Computed values

- C10H6B2F4N4 in C2/m, at 2 GPa: HISS (remark: doubtful) hole effective mass (harmonic mean over directions) 3.083 m0
- pyrite-type SiN2, -1.2% biaxial strain parallel to (001): DFT (PBEsol) (remark: doubtful) hole effective mass (harmonic mean over directions) 0.706 m0